compound & symmetry & functional & bandgap calculated using HSE06 with SOC [eV] & E_inv (HSE06, negative for inverted bands) [eV] \\
\hline
GaHgSbTe & R3m & HSE06 with spin-orbit coupling & 0.00 & -0.04 \\